D019 Ni3Sn, (0001) surface, t_film = 6.4 Å; optB88-vdW; work function Φ: 4.71 eV
trigonal nickel gallium sulfide (NiGa2S4) (#164), freestanding sheet, number of layers: 2; PBE+D3(BJ) (remark: not the ground state); IP: 4.38 eV
orthorhombic CoNi3Si8 (#47); PW91; near-Fermi-level density of states (DOS, window half-width ≈ 0.4 eV): 0.213 states/eV per atom
θ-Al2Cu (I4/mcm); DFT-PBEsol; near-Fermi-level density of states (DOS, window half-width ≈ 0.2 eV): 0.339 states/eV per atom
WGeSi (I4mm); DFT-PBEsol; bulk modulus B_0: 211 GPa
hexagonal W2MoN3 (#187), C on the N site (next to 6 W), +2% biaxial strain in the (0001) plane, 1/12 doping; DFT-PBEsol; substitution energy E_sub: -0.39 eV
SrCuMnAs2 (I-4m2); SevenNet-l3i5 (machine-learned potential) (remark: doubtful: it relaxed to a cell whose proportions differ from the given one's by over 8%); polycrystalline shear modulus in the Voigt-Reuss-Hill approximation: 18.56 GPa; Young's modulus E in the Hill approximation: 49.42 GPa; single-crystal elastic constant C11: 85.21 GPa; single-crystal elastic constant C12: 28.82 GPa; single-crystal elastic constant C13: 36.42 GPa; single-crystal elastic constant C33: 67.27 GPa
orthorhombic Rb2Cu2Ti2PN3 (#42); MACE-MPA-0 (machine-learned potential); volume: 18.9 Å^3/atom
Hf3CoPd2Ge3 (Amm2); DFT-r2SCAN; near-Fermi-level density of states (DOS, window half-width ≈ 0.2 eV): 0.548 states/eV per atom
tetragonal AuTl2 (#140), (101) surface, t_film = 11.1 Å; DFT-r2SCAN; work function Φ: 3.73 eV
tetragonal Ru2ZnGe (#123); DFT-r2SCAN; near-Fermi-level density of states (DOS, window half-width ≈ 0.4 eV): 0.832 states/eV per atom
trigonal TaMoS3Se (#156), As on the S site (site 3 of 3), 1/12 substitution; PBE+D3(BJ); length of lattice vector a: 3.260 angstrom; unit-cell parameter c: 12.17 angstrom; avg. dopant–NN distance (3 neighbors): 2.609 angstrom; relative change in volume per atom: 0.200 %
calcite-type aluminum orthoborate (#167), Zn on the B site, 1/8 substitution; DFT-r2SCAN; M_tot per cell: 1 μB; maximum atom-resolved spin moment: 0.183 μB
tetragonal HfNbCN (#123), (110) surface, t_film = 6.7 Å; DFT-PBE; γ_surf: 1.49 J m-2
trigonal HfSiC2 (#156), Al on the Si site (site 2 of 2), 1/8 substitution; DFT-PBEsol; length of lattice vector a: 3.327 angstrom; unit-cell parameter c: 10.89 angstrom; avg. dopant–NN distance (4 neighbors): 2.072 angstrom; relative change in volume per atom: 0.750 %
trigonal Sc2GaN3 (#164), neutral N vacancy (next to 6 Sc), biaxial ε_∥ = -0.5% in (0001) ({111} in cubic indices), 24 atoms/cell, μ_i from the pure elements; DFT-PBE (remark: doubtful: it includes the strain energy of another functional's geometry); formation energy: 4.61 eV
cubic In4Sb3As (#215), Pb on the In site, 1/16 substitution; DFT-PBE (remark: doubtful); M_tot per cell: 0.249 μB; maximum atom-resolved spin moment: 0.029 μB
cubic Mo4GaS8 (#216), (001) surface, t_film = 14.5 Å; DFT-PBEsol; near-Fermi-level density of states (DOS, window half-width ≈ 0.2 eV): 0.521 states/eV per atom; spin polarization near the Fermi level: -5.59 %; maximum atom-resolved spin moment: 0.055 μB
trigonal InAlAsSb (#156), Ge on the Al site (site 3 of 3), 1/9 substitution; WC; computed energy gap between occupied and unoccupied states: 0.000 eV
PbI2 (Cmce), sheet, 3 layers; rev-vdW-DF2; electron effective mass m*: 0.25 m_e
tetragonal Si5C (#119), B on the C site, 1/5 substitution; DFT-r2SCAN; substitution energy E_sub: -0.58 eV
tetragonal Sr-122 (SrFe2As2) (#139), (101) surface, t_film = 11.3 Å; DFT-r2SCAN (remark: doubtful: it includes the strain energy of another functional's geometry); γ_surf: 1.37 J m-2
H4NBr (P-43m), (110) surface, 8.4 Å film; PBE+D3(BJ) (remark: doubtful: it includes the strain energy of another functional's geometry); γ_surf: 0.26 J m-2
monoclinic InGa2AlO6 (#8); HSE06@PBE; computed widest DOS gap near the Fermi level E_F: 3.524 eV; computed energy gap between occupied and unoccupied states: 3.524 eV
L10 PdAu (#123), (110) surface, t_film = 10.0 Å; DFT-PBE (remark: doubtful); near-Fermi-level density of states (DOS, window half-width ≈ 0.2 eV): 0.855 states/eV per atom
ZnO (P42/mnm), neutral O vacancy, 32-atom cell, Zn-rich; DFT-PBEsol (remark: doubtful: it includes the strain energy of another functional's geometry); formation energy: 1.16 eV
trigonal Cu2ZrP2 (#164), (0001) surface, t_film = 12.2 Å; DFT-PBEsol; work function Φ: 4.65 eV
L12 WCo3, (111) surface, t_film = 6.2 Å; DFT-PBE; average nearest-neighbour interatomic distance: 2.497 angstrom; height difference between the highest and lowest nuclei in the film: 4.077 angstrom; shortest interatomic contact: 2.481 angstrom
orthorhombic Ta2Mo3 (#69), (010) surface, t_film = 4.6 Å; DFT-PBE; γ_surf: 2.61 J m-2
monoclinic BiSbSeTe2 (#6), freestanding sheet, 1-layer slab; HSE06@PBE (remark: doubtful); conduction band minimum below the vacuum level: 4.18 eV
Ga2AlP2As (P3m1), Pb substituting for Ga (next to 1 As and 3 P), 1 in 8; PBE+D3(BJ) (remark: doubtful: the moment doesn't fit the electron count, so bands are partly filled on this k-mesh); computed widest DOS gap near the Fermi level E_F: 0.498 eV; computed energy gap between occupied and unoccupied states: 0.000 eV
vaesite (nickel disulfide), Cl on the S site, 1/16 substitution; MACE-MPA-0 (machine-learned potential); substitution energy E_sub: 0.09 eV